{"formula": "rhombohedral ordered Zr0.5Ti0.5N", "sg": "R-3m, no. 166", "case": "(0001) plane strained biaxially by +1.6%", "xc": "LAK", "V/N [Å^3/atom]": 11}
{"formula": "Mg2ZnO3", "sg": "P-3m1", "xc": "r2SCAN+D4", "static dielectric constant κ": 13}
{"formula": "SnSc2Te4", "case": "2D slab", "xc": "HSE", "calculated lowest direct bandgap [eV]": 1.623}
{"formula": "orthorhombic Mo3ReS8", "sg": "Imm2, no. 44", "xc": "vdW-DF2", "remark": "doubtful: it includes the strain energy of another functional's geometry", "formation enthalpy [eV/atom]": -0.7}